Calculated properties

formula & system & functional & remark & result \\
\hline
the reaction Al(CH3)3* + MoO2F2* → Al(CH3)3F* + MoO2F* on Mo(110) & - & harmonic transition-state theory on optB88-vdW//rev-vdW-DF2 & the same calculation in rev-vdW-DF2 missed its lab check on barriers; only an estimate, as no saddle converged; further bonds break past the saddle & log10(kf/s⁻¹) at 200 °C, per site at unit coverages 8.7; log10(kf/s⁻¹) at 300 °C, per site at unit coverages 9.5; log10(kf/s⁻¹) at 400 °C, per site at unit coverages 10.1; log10 of the reverse rate constant in s⁻¹ at 300 °C, per site at unit coverages 7.1 \\
reaction Rh(C2H4)2(Cp)* → Rh(C2H4)(Cp)* + C2H4* on Rh(111) precovered with 1.9 (Cp) per nm² & surface cell area 1.57 nm² & harmonic transition-state theory on r2SCAN+rVV10//rev-vdW-DF2 & the same calculation in rev-vdW-DF2 missed its lab check on clean surfaces' barriers; only an estimate, as no saddle converged; the slab's lower magnetic state isn't used; may be too fast, as any rise to the separated fragments isn't counted & log10 of the forward rate constant in s⁻¹ at 200 °C 2.5; log10 of the forward rate constant in s⁻¹ at 300 °C 4.7; log10 of the forward rate constant in s⁻¹ at 400 °C 6.2 \\
splitting of chemisorbed SiBr3 into adsorbed SiBr2 and a bromine adatom on Si-terminated MoSi2(112) with the tetragonal structure & - & harmonic transition-state theory on RPBE//rev-vdW-DF2 & the saddle has no imaginary mode on a rigid slab; the saddle is mainly another motion than the bond's breaking & log10 of the forward rate constant in s⁻¹ at 200 °C 7.4; log10 of the forward rate constant in s⁻¹ at 300 °C 8.2; log10 of the forward rate constant in s⁻¹ at 400 °C 8.8; log10 of the reverse rate constant in s⁻¹ at 300 °C, per site at unit coverages 5.8 \\
surface reaction SiCl3OCH(CH3)2_ads → CH3CH(CH3)O_ads + SiCl3_ads on C54 TiSi2(111), Si termination & - & harmonic transition-state theory on rev-vdW-DF2 & this method missed its lab check on barriers; only an estimate, as no saddle converged & log10 of the forward rate constant in s⁻¹ at 200 °C -1.2; log10 of the forward rate constant in s⁻¹ at 300 °C 1.0; log10 of the forward rate constant in s⁻¹ at 400 °C 2.5; log10 of the reverse rate constant in s⁻¹ at 300 °C, per site at unit coverages -3.0; log10 of the reactive sticking coefficient at 300 °C -11.7 \\